## interstitial H near the interface of SiO2 on the polar faces of 4H-SiC, 2.4 Å into the 4H-SiC from interface 2, the C face, (000-1), of 4H-SiC against SiO2, bonded to 1 C + 1 Si at charge +1, bonded to 1 C at charge -1
TASK results
remark: one site in one model; the same calculation in HSE06 missed its lab check
(0/-1) charge transition level above the VBM of 4H-SiC: 1.74 eV